ωB97M-V/SMD//B3LYP-D4 with no outer waters gives the aqueous [Cu(C$_{5}$H$_{7}$O$_{2}$)(H$_{2}$O)$_{4}$]⁺ ion (octahedral, doublet, ligand bound by 2 carbonyl O; ligand, in any protonation state: acetylacetonate) a Wiberg bond order from Cu to the ligand's carbonyl O of 0.25, a smallest Wiberg bond order among the Cu–OH2 bonds of 0.06 and a highest WBI among the Cu–H2O bonds of 0.15.